Simulation summary

r2SCAN run on rhombohedral Ag₂PtF₆ [R3̄], +0.75% [11̄00]/[0001] shear strain finished: static k value = 6.4
PBEsol run on BiSbIn2O6 [Pmn21] finished: static k value = 52.2
r2SCAN run on orthorhombic BeZnSe₂ [Pmc2₁] finished: static k value = 8.5
PBEsol run on orthorhombic MgPtO₃ [Cmcm] finished: static k value = 19.8
r2SCAN run on MgIn2Se2Te2 [C2] finished: static k value = 9.7
PBEsol run on tetragonal ordered Mg₀.₅Cd₀.₅Se [P4̄m2] finished: static k value = 8.9
PBEsol run on monoclinic RbNaMgO₂ [C2/c], biaxial ε_∥ = +1.5%, (001) plane finished: static k value = 14.0
PBEsol+U+D3(BJ)-ATM run on cubic ZnS, [001] axis strained uniaxially by +2% finished: static k value = 8.5 [observed: unstrained ZnS (sphalerite, F-43m): static permittivity = 8.3 (mineral)]